Simulation summary

formula & symmetry & case & functional & remark & result \\
\hline
Ca2PdAl3 & R-3m & In substituting for Al, 1 in 12 & GGA-PBEsol & - & substitution energy 0.0 eV \\
Cl$_4$KORu & C2/m, #12 & - & r2SCAN+D3(BJ) & - & density 3.269 g/cm³; mean distance to the nearest neighbour 2.310 Å; mean distance from Ru to its 2 nearest neighbours 1.834 Å \\
imiterite (Ag$_2$HgS$_2$) & - & - & HSEsol & - & calculated band gap 1.4 eV \\
C$_2$FeSc$_2$ & C2/m, #12 & Mn replacing Fe (Mn$_\text{Fe}$), 1 in 6 & PBEsol+DMFT & - & largest lasting moment of a d shell in the paramagnet 0.572 μB; largest instantaneous moment of a d shell 1.875 μB \\
rock-salt NZr & Fm$\bar{3}$m, #225 & - & rSCAN & - & density of states within about 0.4 eV of the Fermi level 0.319 states/eV per atom \\
AuSb (110) surface & Fm$\bar{3}$m, #225 & 10.0 Å film & HSE12s & - & work function 4.8 eV \\
Rb2SeBr4 & I4/mmm & S substituting for Br, 1 in 16 & HSE & - & substitution energy 1.3 eV \\
Al$_2$Sc$_2$Zn & P4/mbm, #127 & - & HSE12s & doubtful & density of states within about 0.2 eV of the Fermi level 0.297 states/eV per atom \\